DFT results

crystal  space group  system  method  result
gallium aluminum nitride GaAl$_2$N$_3$  #157  -  PBEsol  formation energy per atom -1.22 eV/atom
cesium rubidium manganese oxide Cs$_2$RbMnO$_4$  #44  (1 0 0) slab, 9.4 Å film  PBEsol  max. atomic spin moment m$_s$ 1.448 μB